Calculated properties

Task: estimate the DFT-r2SCAN result for Sn8S4SeTe3 (C2/m) (+1% uniaxial strain along [001]).
Answer: maximum distance from S to its first-shell neighbors 3.209 Å and average strain perpendicular to the loading direction -0.288 %